TlLa2NpO8 (thallium lanthanum neptunium oxide) in P2/m
functional: r²SCAN
minimum Tl–O interatomic distance: 1.99 Å
minimum Np–O interatomic distance: 2.01 Å
minimum La–O interatomic distance: 2.44 Å

La2Pd5Si3 (lanthanum palladium silicide) in Cmc21
functional: r²SCAN
minimum Pd–Si interatomic distance: 2.39 Å
minimum La–Pd interatomic distance: 3.13 Å
minimum La–Si interatomic distance: 3.13 Å

Zn2PdO4 in P4122
functional: r²SCAN
minimum Zn–O interatomic distance: 1.96 Å
minimum Pd–O interatomic distance: 1.99 Å

Ag3CuSe2 (silver copper selenide) in I4132
functional: r²SCAN
minimum Cu–Se interatomic distance: 2.32 Å
minimum Ag–Se interatomic distance: 2.76 Å

LuZrF7 (lutetium zirconium fluoride) in P21
functional: r²SCAN
minimum Zr–F interatomic distance: 2.00 Å
minimum Lu–F interatomic distance: 2.13 Å

CrAlGe (chromium aluminum germanide) in P3212
functional: r²SCAN
minimum Al–Ge interatomic distance: 2.62 Å
minimum Cr–Ge interatomic distance: 2.63 Å

CaPd2As2 in P4/mmm
functional: r²SCAN
first-neighbor distance r(As–As): 2.53 Å
minimum Pd–As interatomic distance: 2.55 Å
minimum Ca–As interatomic distance: 3.23 Å

LaPrNd2O4Se3 in Amm2
functional: r²SCAN
minimum La–O interatomic distance: 2.33 Å
minimum Nd–O interatomic distance: 2.37 Å
minimum Pr–O interatomic distance: 2.37 Å
first-neighbor distance r(Se–Se): 2.49 Å

CsTl2PaBr8 in P2/m
functional: r2SCAN+rVV10
minimum Pa–Br interatomic distance: 2.68 Å
minimum Tl–Br interatomic distance: 3.04 Å
minimum Cs–Br interatomic distance: 3.69 Å

CoNi2Ir intermetallic in P2/m
functional: r²SCAN
minimum Co–Ir interatomic distance: 2.54 Å
first-neighbor distance r(Ni–Ni): 2.54 Å

ClCuP in R-3m
functional: r2SCAN+rVV10
minimum Cu–P interatomic distance: 2.11 Å
minimum Cu–Cl interatomic distance: 2.31 Å

Ca2Pt3AuSn4 intermetallic in P-4m2
functional: r²SCAN
minimum Pt–Sn interatomic distance: 2.60 Å
minimum Au–Sn interatomic distance: 2.70 Å
minimum Ca–Sn interatomic distance: 3.47 Å